First-principles data

At the SOGGA level, CuHfPdPt (#119) (remark: doubtful: it includes the strain energy of another functional's geometry) shows a formation energy of -0.77 eV per atom.
At the SCAN+rVV10 level, Co5Nb (#65) (remark: doubtful: it includes the strain energy of another functional's geometry) shows a formation energy of -0.03 eV per atom.
At the HSE06+D3(BJ) level, a two-dimensional structure of Ni2TaTe3 (#11) (1L) (remark: doubtful: it includes the strain energy of another functional's geometry) shows a formation energy of -0.24 eV per atom.
At the PBEsol level, Al3Ti5 (#69) shows a formation energy of -0.30 eV per atom.
At the HSE06 level, CoIr2Mo (#139) (remark: doubtful: it includes the strain energy of another functional's geometry) shows a formation energy of -0.29 eV per atom.
According to r2SCAN+SOC, In2Al3GaP4As2 (C2) has a formation energy of -0.54 eV per atom.
According to PBEsol, Ge5SSe3SnTe2 (#8) has a formation energy of -0.22 eV per atom.
At the MACE-MPA-0 (machine-learned potential) level, Bi2CaPd4 (#136) shows a formation energy of -0.43 eV per atom.
At the SOGGA11 level, Ba2Mn2CoNiP4 (C222) shows a formation energy of -0.95 eV per atom.
At the OFR2 level, CrGaIrRu (#216) (remark: not the ground state; doubtful: it includes the strain energy of another functional's geometry) shows a formation energy of -0.32 eV per atom.
According to PBEsol, AsC2PTi4 (#187) has a formation energy of -1.05 eV per atom.
According to r2SCAN-L, Ba3Ir4SrTa4 (#107) (remark: doubtful: it includes the strain energy of another functional's geometry) has a formation energy of -0.37 eV per atom.